Simulation summary

We ran ωB97X-D3(BJ) on gaseous Nb(iPr)Cl4⁺ (doublet, cation of: tetrachloro(isopropyl)niobium) and found that its Nb–C distance (center to ligand) is 2.792 Å, its Nb–Cl distance (center to ligand) is 2.214 Å, its smallest carbon–niobium–chlorine angle is 78 °, its largest C–Nb–Cl bond angle is 177 °, its smallest chlorine–niobium–chlorine angle is 99 ° and its max. bond angle Cl-Nb-Cl is 118 °.